When UPO4Cl [Cmcm] is calculated with PBEsol+SOC (remark: doubtful: differences from other cells or methods may come from unequal k-meshes, smearings or other settings), the net magnetic moment μ is 0.23 μB per atom.
We ran r²SCAN+rVV10 on a two-dimensional structure of PtPd2Te3Se3 [R3] (2 ML) (remark: doubtful) and found that its average DOS within approximately ±0.2 eV of the Fermi level is 0.227 states/eV per atom.
We ran HISS+SOC on a (010) slab of V4NiGa [Cmmm] (film thickness 12.4 Å) (remark: doubtful: it includes the strain energy of another functional's geometry) and found that its surface energy per unit area is 3.79 J m⁻².
We ran r²SCAN on the (100) surface of CdZnO2 [Pna21] (14.7 Å film) and found that its computed minimum direct band gap is 0.637 eV.